Simulation summary

- H interstitial in amorphous In-Ga-Zn-O (In:Ga:Zn = 5:1:6), independent structural model 6 with 162 atoms: r²SCAN + transition-state theory (remark: a learned potential made the glass; not checked against measurements) D_H/D_D at 100 °C 1.8
- interstitial H atom in amorphous InGaSnZnO of composition In:Ga:Sn:Zn = 2:1:1:2, independent structural model 5 with 145 atoms: r²SCAN + transition-state theory (remark: a learned potential made the glass; not checked against measurements) D_H/D_D at 100 °C 1.5, D_H/D_D at 200 °C 1.4, D_H/D_D at 300 °C 1.4, D_H/D_D at 400 °C 1.3